{"compound": "1.3×10²¹ cm⁻³ Be-doped SiC (polytype 4H, P63mc, C-site dopant fraction 2.78%)", "system": "periodic array of neutral dopants, site beside 4 Si (quasi-cubic), at the undoped r2SCAN lattice, site symmetry 3m, no spin-orbit coupling", "method": "r²SCAN", "remark": "not checked against measurements; another form is close in energy, and other methods may prefer it; the valence band edge is ill-defined", "calculated average energy above EV of the second-lowest minority-spin defect band in the gap [eV]": 1.22, "calculated onset of the second-lowest minority-spin impurity band within the bandgap above E_VBM [eV]": 0.89, "calculated top of the second-lowest minority-spin impurity band in the gap above the valence band edge [eV]": 1.91, "filling fraction of the second-lowest in-gap impurity band in the minority-spin channel [%]": 9, "fraction on Be of the second-lowest minority-spin impurity band in the band gap [%]": 25, "share of the second-lowest minority-spin intragap impurity band carried by the host atoms adjacent to the Be dopant [%]": 35}